Computed values

formula; symmetry; system; functional; remark; result; measured
InLaSrO4 (100) surface; Pca2_1, #29; -; DFT (r2SCAN); -; γ_surf 0.87 J/m2; -
ZnRu3Si2; P-3m1, #164; gap: HSE06; an index that was given by hand; with an index that was given by hand; "mask-induced best-focus difference between two pitches 10.8 nm; film thickness required to reach an optical density of 3 at 193 nm 81 nm; contrast for dense lines and spaces on the mask 100 %; film refractive index at 193 nm 4.00; extinction coefficient κ of the film at a wavelength of 193 nm 1.19"; -
ScHo3O6; Ia-3, #206; window: 120 400; DFT (r2SCAN); with a line 80% as strong at 319 cm⁻¹; dominant Raman peak position (120–400 cm⁻¹ window) 384 1/cm; -
CdHg2Te2Se (100) surface; Cmc2_1, #36; -; DFT (r2SCAN); -; valence band maximum below the vacuum level 5.48 eV; -
PtGa; P213; -; DFT (r2SCAN); -; "mass density 14.78 g cm⁻³; energy relative to competing phases 32 meV per atom; atomization energy per atom 4.94 eV per atom; density of states at the Fermi level 0.21 per eV per atom"; -
Os3ReSi4; R3, #146; -; DFT (r2SCAN); -; net magnetic moment μ 0.00 μ_B/atom; -
rhabdophane-type cerium phosphate; -; -; r²SCAN+rVV10; -; "mass density 4.13 g cm⁻³; energy relative to competing phases 56 meV per atom; atomization energy per atom 6.45 eV per atom"; density = 4.19 g/cm³ (hexagonal)
LiBaScS3; Cmcm; -; DFT (r2SCAN); -; "mass density 3.63 g cm⁻³; energy relative to competing phases 3 meV per atom; atomization energy per atom 4.91 eV per atom"; -
BeFe2; I4/mcm, #140; -; r²SCAN+DMFT at 600 K with a fixed double counting, paramagnetic, with an assumed rate for phonons; -; DMFT-calculated specific electrical resistance at 600 K 91 μΩ·cm; -
fergusonite lutetium niobate (010) surface; C2/c, #15; -; DFT (r2SCAN); -; γ_surf 0.81 J/m2; -
TaCu3Te2S2; Cmm2, #35; -; HSEsol; -; "ion-clamped dielectric constant 6.59; min. optical phonon freq. (Γ point) 68 1/cm; ω_max(Γ) with LO–TO splitting 429 1/cm"; -
InNaTe2; I-42d, #122; -; a fit to the RPA's screening (on r²SCAN's bands); -; screening parameter μ 1.06 Å⁻¹; -
cinnabar-type mercury selenide; -; -; DD-RSH-CAM with spin-orbit coupling; -; computed bandgap energy 1.46 eV; HgSe (F-43m): band gap = 0.0 eV (zero-gap material)
NbSbO5; C2/c; (110) surface; DFT (r2SCAN); -; γ_surf 0.90 J/m2; -
Ga4Fe3 (001) surface; C2/m, #12; -; DFT (r2SCAN); -; γ_surf 1.51 J/m2; -
strontium digallide (SrGa2); P6/mmm, #191; -; DFT (r2SCAN); -; net magnetic moment μ 0.00 μ_B/atom; -
Sc2SrO2; I4/mmm, #139; -; DFT (PBEsol); -; "shear modulus G 24 GPa; Young's modulus 61 GPa"; -
CrB-type scandium monosilicide; -; -; DFT (PBEsol); -; computed bandgap energy 0.00 eV; band gap = 0 eV (metallic, no gap)
sodium cuprate(III) (NaCuO2); C2/m, #12; -; a search for surface states (r²SCAN+U); -; "computed portion of the bandgap spanned by surface states 0.00 eV; computed in-gap extent of occupied surface states above the bulk VBM 0.00 eV; computed in-gap extent of unoccupied surface states below the bulk CBM 0.00 eV"; -
2H-WS2; P63/mmc; -; r²SCAN+rVV10; -; B_0 61 GPa; bulk modulus = 61 GPa
Bi10Se3; R-3m, #166; -; r²SCAN+rVV10; -; average volume per atom 32.8 Å^3/atom; -
La2SbO; P4/nmm; -; DFT (r2SCAN); -; "mass density 6.64 g cm⁻³; energy relative to competing phases 18 meV per atom; atomization energy per atom 5.65 eV per atom; density of states at the Fermi level 0.53 per eV per atom"; -
CoMnSi4; I4/m, #87; -; DFT (r2SCAN); -; B_0 138 GPa; -
Ta2InSe4; Imm2, #44; -; DFT (r2SCAN); -; "charge-current spin polarization P_j (majority spin positive) 0.00 %; ħω_p (minimum over directions) 0.43 eV; ħω_p (largest principal component) 2.77 eV; resistivity scaling figure of merit ρ_0 × λ 37.4 10⁻¹⁶ Ω m²; resistivity–mean free path product along the most favorable axis 22.7 10⁻¹⁶ Ω m²; ρλ figure of merit along the least favorable axis 836.7 10⁻¹⁶ Ω m²"; -
Sr2Ni5Zn5; Pmmm; (011) surface, no spin; DFT (r2SCAN); -; γ_surf 1.19 J/m2; -
NiAs-type VP; P63/mmc; -; DFT (r2SCAN); -; "mass density 4.86 g cm⁻³; energy relative to competing phases -65 meV per atom; atomization energy per atom 4.95 eV per atom; density of states at the Fermi level 0.38 per eV per atom"; density = 4.7 g/cm³ (NiAs type, 298 K)
Ho2Mg3Ni2; Cmmm; -; DFT (r2SCAN); -; formation energy per atom -0.29 eV per atom; -
CdZn4O5; P3m1; -; hybrid DFT (HSE06); -; lattice thermal conductivity along the most conductive direction at 300 K from the Boltzmann transport equation with HSE06 19.19 W/(m·K); -
ordered Ga0.5Al1.5O3; P-1, #2; -; r²SCAN+rVV10; -; "shear modulus G 104 GPa; Young's modulus 267 GPa"; -
Ga4HgSb4Te; Cm, #8; -; hybrid DFT (HSE06); -; computed lowest direct bandgap 0.62 eV; -
Y5TlSe4; I4/m, #87; -; r²SCAN+rVV10; -; net magnetic moment μ 0.00 μ_B/atom; -
Nb2ZrC2; R-3m, #166; spin-orbit: if heavy; phonons alone in r²SCAN, at 300 K; -; "ρ_ph(300 K) from r2SCAN with any SOC correction 18.34 μΩ·cm; electron MFP at 300 K (r²SCAN, incl. SOC correction if any) 13.0 nm"; -